Formula; Functional; Average volume per atom [Å^3/atom]
filled skutterudite Fe4LaSb12; r2SCAN meta-GGA; 22.7